DFT results

crystal; symmetry; functional; isochoric specific heat at 298 K [J/(g K)]
tetragonal cesium bifluoride; -; r2SCAN; 0.414
CdCo(AsO4)(OH); Pnma, #62; r2SCAN+U; 0.479